{"compound": "adlayer of atomic Si on Ru/Si-terminated CsCl-type RuSi(110)", "system": "surface cell area 0.97 nm²", "method": "rev-vdW-DF2", "work function (1.0 per nm²) [eV]": 5.01, "mean Bader charge per adsorbate (1.0 per nm²) [e]": 0.52, "work function (10.3 per nm²) [eV]": 4.78, "mean Bader charge per adsorbate (10.3 per nm²) [e]": 0.14, "work function (12.3 per nm²) [eV]": 4.50, "mean Bader charge per adsorbate (12.3 per nm²) [e]": 0.10}
{"compound": "a-GaZnO (Ga:Zn = 5:1)", "system": "O atom (bonded to 2 Ga and 1 Zn; 2.71 Å from the defect) at interstitial H (charge -1; as H on metal; nearest metals Ga at 1.6 Å, Ga at 2.1 Å, Ga at 3.0 Å, Ga at 3.1 Å and Zn at 3.3 Å)", "method": "r2SCAN", "remark": "not checked against measurements; a learned potential made the glass; usually not the lowest form at this charge; includes a lasting rearrangement of the glass; without the cell's charged background, about 0.2 eV higher per unit of positive charge; with the core hole its sign may differ", "initial-state O 1s binding-energy shift (relative to its element's mean in the defect-free film) [eV]": 0.29, "initial-state O 1s binding-energy shift (relative to the same atom without the defect) [eV]": 0.16}
{"compound": "the aqueous cleavage of the Si-N bond of Si(OH)3-NHSi(CH3)3 (a cluster model of SiCN) by HF", "system": "3 further explicit waters, etchant at 1 mol/L, associative path", "method": "PBE0-D3(BJ)/SMD//B3LYP-D4", "remark": "this method missed its lab check", "Gibbs energy of the reactant complex relative to the separated reactants (25 °C) [kJ/mol]": 5.0, "Gibbs energy of the first transition state relative to the separated reactants (Si-F forms, 25 °C) [kJ/mol]": 28.0, "Gibbs energy of the intermediate relative to the separated reactants (adduct, 25 °C) [kJ/mol]": -16.5, "Gibbs energy of the second transition state relative to the separated reactants (Si-N breaks, 25 °C) [kJ/mol]": -0.3, "Gibbs energy of the product complex relative to the separated reactants (25 °C) [kJ/mol]": -39.2}
{"compound": "hydroxylated α-Al2O3(0001) (15.3 bridging OH/nm²)", "system": "band of the bend of OH bonded to two Al (the 2nd highest in wavenumber of 3 such; one mode per cell) at the reacting site before the step O-H* + MoF6 → O-MoF5* + HF, cell area 1.4 nm²", "method": "r²SCAN+rVV10", "remark": "not checked against measurements; less sure, as it couples to atoms that were held", "infrared intensity (per cell, field normal to the surface) [km/mol]": 0.0}
{"compound": "CO2 adsorbed on Ru(0001) precovered with 11.8 O per nm²", "system": "1.02 nm² cell", "method": "r²SCAN+rVV10//rev-vdW-DF2", "remark": "the same calculation in rev-vdW-DF2 missed its lab check on clean surfaces; it binds differently on the clean surface", "change in adsorption energy from the clean surface (positive if weaker) [eV]": 0.45}
{"compound": "second intermediate in the aqueous cleavage of the Si-H bond of SiH(SiH3)2-H (a cluster model of silicon) by OH⁻ with N(CH3)4⁺", "system": "3 further explicit waters, etchant at 1 mol/L, its parts already together, associative path; at this point: with the bond broken and a new group on the center", "method": "ωB97M-V/SMD//B3LYP-D4", "intrinsic atomic orbital charge on the central Si [e]": 0.68, "intrinsic atomic orbital charge on the leaving H [e]": -0.49, "Si-O Wiberg bond order (new bond)": 0.78}
{"compound": "gas-phase dissociative electron attachment e⁻ + CF3COMe → CF3C(O)CH2 + H⁻", "system": "parent molecule: 1,1,1-trifluoroacetone", "method": "B2GP-PLYP-D3(BJ)//ωB97X-D3(BJ)", "remark": "not checked against measurements", "thermochemical threshold energy at 0 K [eV]": 3.54}
{"compound": "hydrogenated amorphous silicon carbide (SiC:H) with 42% H (modelled as Si40C44H60)", "system": "reaction Si-H + HF → Si-F + H2 of one molecule with one Si-H bond, at one 1.51 Å bond picked as typical, with the attacked Si bonded to 1 H and 3 C, and the leaving H to 1 Si", "method": "r²SCAN+rVV10", "remark": "the glass is a bond-switching model", "zero-point correction to the energy of the molecule beside the bond before it reacts (relative to the free gas and the empty glass) [eV]": 0.04, "zero-point correction to the transition-state energy (relative to the free gas and the empty glass) [eV]": -0.03, "zero-point correction to the reaction energy (from the free gas and the empty glass, with the by-product removed to the gas) [eV]": -0.14}
{"compound": "alpha-quartz O2Si", "system": "H-Al pair (H_i–Al_Si), charge -1, spin 1/2, about C1 symmetry, nucleus: Si with 4 O at 1.57 to 1.63 Å, 3.52 Å from the atom with the most spin", "method": "r²SCAN on HSE06 geometries", "remark": "this charge is never the stable one", "net spin on the atom (in its Voronoi cell) [electrons]": 0.004}
{"compound": "HCHO(ads) → CH2(ads) + O(ads) on Si-terminated tetragonal MoSi2(112)", "method": "rev-vdW-DF2", "remark": "not checked against measurements", "reaction energy (each species adsorbed separately) [eV]": -0.84}
{"compound": "Ir", "space_group": "Fm-3m", "system": "free-standing 0.65 nm diameter [100] nanowire, 9 atoms per repeat, 300 K, current along the wire", "method": "RPBE on rescaled r²SCAN geometries", "remark": "not checked against measurements; functionals differ widely on its moments; its moments gain little, and may vanish with more k-points", "ballistic conductance (Fermi level shifted by -0.2 eV) [G₀]": 5.43, "ballistic conductance (Fermi level shifted by -0.1 eV) [G₀]": 5.09, "ballistic conductance (Fermi level shifted by +0.1 eV) [G₀]": 4.60, "ballistic conductance (Fermi level shifted by +0.2 eV) [G₀]": 6.62}
{"compound": "amorphous In-Ga-Zn oxide (In:Ga:Zn = 2:1:1)", "system": "O atom (bonded to 2 In, 1 Ga and 1 Zn; to 2 In and 1 Ga without the defect; 2.40 Å from the defect) at interstitial H (charge -1; as H on metal; nearest metals Ga at 1.8 Å, In at 2.0 Å, Zn at 2.5 Å, In at 3.1 Å and Ga at 3.2 Å)", "method": "LAK on r²SCAN geometries", "remark": "such values missed their lab check; a learned potential made the glass; usually not the lowest form at this charge", "quadrupole coupling C_Q of ¹⁷O [MHz]": -2.78}
{"compound": "gas-phase reaction GaCl2(NEt2) → GaCl2(NHEt) + C2H4", "method": "PBE0-D3(BJ)", "remark": "not checked against measurements", "reaction enthalpy at 298 K [kJ/mol]": 89.2, "reaction entropy at 298 K and 1 bar [J/(mol K)]": 173}
{"compound": "removal of one oxygen atom from an isolated WO(NH2) molecule to leave W(NH2)", "method": "B2GP-PLYP-D3(BJ)//ωB97X-D3(BJ)", "remark": "not checked against measurements; a ground state's spin is unsure", "bond dissociation energy at 0 K [eV]": 7.54}
{"compound": "oxygen interstitial (O_i) in a-InGaZnO4 quenched at a rate of 270 K/ps", "system": "at a site where it rests at charge 0 as a peroxide ion, with O bonded to Ga at 1.95 Å, Zn at 2.02 Å, and O bonded to Zn at 1.95 Å, In at 2.15 Å, Fermi level at the conduction band minimum, against ½O2", "method": "HSE06", "remark": "a learned potential made the glass; not checked against measurements, and a related check on crystals missed; one site in one model", "formation energy (charge 0) [eV]": 0.66, "formation energy (charge -2) [eV]": -1.32}
{"compound": "amorphous In-Ga-Zn-O (In:Ga:Zn = 4:1:1)", "system": "In atom (bonded to 6 O at 2.12 to 2.46 Å), sample 2, generated by quenching, no defect introduced", "method": "r²SCAN with semicore states", "remark": "such values missed their lab check, which had only other elements; a learned potential made the glass", "quadrupole coupling C_Q of ¹¹⁵In [MHz]": 304}